Simulation summary

atomic O on the GaN(0001) surface with its top Ga atoms 75% OH-capped and 25% H2O-capped, θ = 0.95 nm⁻² by r2SCAN+rVV10 (remark: the slab has an unscreened polarization field; the surface is metastable, as it has a lower form; a bond of the surface opens) => shortest bond from adsorbate O to surface Ga 1.81 Å, shortest bond from adsorbate O to surface N 1.50 Å
atomic O adsorbed on hydroxylated β-Ga2O3(010), with 5.8 terminal OH and 5.8 bridging OH per nm², coverage 0.73 per nm² by r2SCAN+rVV10 (remark: at best metastable, as a reacted form is lower in r2SCAN+rVV10; a bond of the surface opens) => shortest bond from adsorbate O to surface Ga 1.88 Å, shortest bond from adsorbate O to surface O 1.49 Å